Computed values

Nb2RuWO8 [P-1] / GGA-PBE (remark: doubtful: the cell and its end members may not have kept one structure) / enthalpy of mixing ΔH<sub>mix</sub> from the P21/c end members NbWO<sub>4</sub> and NbRuO<sub>4</sub>: -57.86 meV/atom